Sm(OH)₂F in P2₁/m, monoclinic by HSE (remark: 4f levels left out) -> computed smallest valence-to-conduction band separation at the same k-point 6.37 eV